Computed values

CaMgPb in P4/nmm was studied in r2SCAN, where its ρ_calc equals 5.35 g/cc, its signed distance to the hull of all other phases (positive above) equals 17 meV/atom, its cohesive energy equals 2.77 eV per atom and its density of states at the Fermi level equals 0.05 per eV per atom.